GFN1-xTB (tight binding) predicts that wurtzite aluminum arsenide (P6₃mc, No. 186) (fixed GaAs cell) has a K_0 of 34 GPa. As measured, unstrained AlAs (zincblende, F-43m) has a bulk modulus of 77 GPa.

MACE-MPA-0 (machine-learned potential) predicts that SnSi4Ge5 (Imm2) has a K_0 of 68 GPa.

PET-OMat-S (machine-learned potential) predicts that Sn₃InAu (Cc, No. 9) has a K_0 of 50 GPa.

GFN1-xTB (tight binding) predicts that B₅P₄Sb (Imm2, No. 44) has a K_0 of 153 GPa.

MACE-MPA-0 (machine-learned potential) gives TaV3O8 (Amm2) a K_0 of 78 GPa.

PET-OMat-S (machine-learned potential) predicts that TaLi₂PO₆ (P4/m, No. 83) has a K_0 of 181 GPa.

SevenNet-l3i5 (machine-learned potential) predicts that VHfN₂ (P6̄m2, No. 187) has a K_0 of 277 GPa.

r2SCAN predicts that InGaSe3 (P63/mmc) has a K_0 of 64 GPa.

MACE-MPA-0 (machine-learned potential) gives AlGa₂Sc₂N₅ (R3m, No. 160) a K_0 of 215 GPa.

PBE predicts that WHfCAl (R3m, No. 160) has a K_0 of 166 GPa.

LDA gives GeSSe (C2/m, No. 12) a K_0 of 41 GPa.

PET-MAD-S 1.6 (machine-learned potential) predicts that NbTaC2 (P4/mmm) has a K_0 of 235 GPa.